First-principles data

formula  symmetry  system  lab value  functional  remark  result
AlGaInBSb4  #6  -  -  WC  doubtful: it includes the strain energy of another functional's geometry  formation energy referenced to the Amm2 phases of InGaAl2Sb4 and InGaB2Sb4 35.28 meV per atom
InAuNi2  #123  -  -  HSE06  -  frequency of the lowest Γ-point optical mode (negative values denote imaginary frequencies) 99.67 cm⁻¹
Bi2SrBaO2S3  #8  -  -  PBEsol  -  harmonic average of the effective mass of holes over crystal directions 0.612 m_e; G_VRH 24.21 GPa; Hill Young's modulus EH 62.13 GPa; Poisson's ratio (Voigt–Reuss–Hill average) 0.283; isotropic aggregate VP 3.607 km s⁻¹
RhZnF6  #148  -  -  HISS  -  cell volume per atom 12.9 Å^3/atom
ordered GaP0.25Sb0.75  #8  (001)-plane biaxial strain: -0.8%  -  r2SCAN  -  lattice parameter along the a axis 15.53 angstrom; unit-cell parameter b 4.170 angstrom; unit-cell edge length c 7.293 angstrom; crystallographic density Dx 5.337 g/cm^3; mean nearest-neighbor separation 2.508 angstrom; shortest center-to-vertex distance in the Ga coordination polyhedron 2.413 angstrom
Mg3Sr2O5  #71  uniaxial ε_[001] = +1.6%, ε⊥ = 0  -  HSE06  without LO-TO splitting  highest optical phonon frequency at Γ 580 cm⁻¹
Zn5HgMg2Se8  #156  -1.5% axial strain in the [11-20] direction  -  HSE06  -  strain averaged over the two transverse directions 0.449 %
InTlK2Cl8  #82  -  -  PBEsol  -  G_VRH 5.22 GPa; Hill Young's modulus EH 13.77 GPa; highest phonon frequency at q = 0 for the cell used in the calculation 308.6 cm⁻¹; formation energy referenced to the I41/a phases of KTlCl4 and KInCl4 0.230 meV per atom; Poisson's ratio (Voigt–Reuss–Hill average) 0.319; isotropic aggregate VP 2.498 km s⁻¹
Ga2InSb3  #119  pressure: 2 GPa  -  PET-MAD-S 1.6+D3(BJ) (machine-learned potential)  -  cell volume per atom 29.2 Å^3/atom
Hf8CN  #225  in the unit cell of Ti8CN  -  SevenNet-l3i5 (machine-learned potential)  -  frequency of the lowest Γ-point optical mode (negative values denote imaginary frequencies) 16.36 cm⁻¹
GaCuSTe  #24  -  -  HISS  -  calculated bandgap 1.89 eV
Ag5In  P-62m  -  -  SevenNet-0 (machine-learned potential)  -  E_f -0.04 eV/atom
Pd3S  Cmcm  -  Pd3S (orthorhombic high-temperature phase, Ama2): density 9.58 g/cm³ (quenched, direct density measurement)  PBEsol  -  lattice parameter along the a axis 7.322 angstrom; unit-cell parameter b 5.340 angstrom; unit-cell edge length c 6.201 angstrom; crystallographic density Dx 9.623 g/cm^3; mean nearest-neighbor separation 2.301 angstrom
Y4SeS3Te2  #5  -  -  TASK  doubtful  conduction-band effective mass 0.48 m_e
ordered In0.5Ga0.5As  #156  -  -  r2SCAN  without LO-TO splitting  highest optical phonon frequency at Γ 246 cm⁻¹
CaSrNCl  #166  -  -  LDA  doubtful  harmonic average of the effective mass of holes over crystal directions 2.139 m_e
ZnV2Zr3  #123  -  -  PET-OMAD-S (machine-learned potential)  not the ground state  frequency of the lowest Γ-point optical mode (negative values denote imaginary frequencies) 69.47 cm⁻¹
MoW2TaN4  #25  -  -  SCAN  -  electronic density of states near the Fermi level (within about 0.2 eV) 0.407 states/eV per atom
Zn2Mg2S3Te  #38  pressure: 4 GPa  -  LDA  -  calculated lowest direct band-gap energy E_dir 0.900 eV
TbNaO2  #141  (001)-plane biaxial strain: +0.5%  -  r2SCAN  -  maximum site-projected spin moment 5.883 μ_B; strain energy 0.516 meV per atom; ⟨σ∥⟩ (tension positive) 1.193 GPa
SnAuSb  #156  -  -  r2SCAN  without LO-TO splitting  highest optical phonon frequency at Γ 127 cm⁻¹
SrPd2GaP  I4mm  -  -  r²SCAN-L  -  E_f -0.80 eV/atom
MoLu3O6  #148  in the unit cell of Y3MoO6  -  PBEsol+DMFT  -  largest long-lived d-shell local moment in the paramagnetic state 2.788 μ_B; maximum instantaneous local moment of a d shell 2.950 μ_B
MoSnTe4  #187  in the unit cell of TiMoTe4  -  rMS-RPBEl  -  calculated bandgap 0.00 eV
SrPb2Bi  P4/mmm  -1.6% biaxial strain in the (110) plane  -  vdW-DF-C09  doubtful: the differences between the cells may be largely numerical noise or rounding; without LO-TO splitting  highest optical phonon frequency at Γ 140 cm⁻¹
Ni5Co  #65  -  -  vdW-DF-cx  -  total magnetic moment per atom 0.80 Bohr magnetons per atom
Cd2Zn3Te5  R3m  -  -  PBEsol  -  Debye characteristic temperature from elastic data 191.5 K
CsPbSb  R3m  -  -  PBEsol  -  cell volume per atom 41.8 Å^3/atom
Zn2Cd4Se5Te  #156  pressure: 1 GPa  -  HISS+SOC  -  calculated bandgap 0.78 eV
Cd5S4Te  R3m  -  -  r²SCAN+D3(BJ)  doubtful: the gap is so narrow that the bands may be inverted  conduction-band effective mass 0.11 m_e
Ca2PtAu  P4/mmm  -  -  HISS  -  frequency of the lowest Γ-point optical mode (negative values denote imaginary frequencies) 55.12 cm⁻¹
AlInSc2N4  #166  under biaxial strain of +1.5% in the (0001) plane, other dimensions fixed  -  PBEsol  -  strain energy 7.633 meV per atom; ⟨σ∥⟩ (tension positive) 7.580 GPa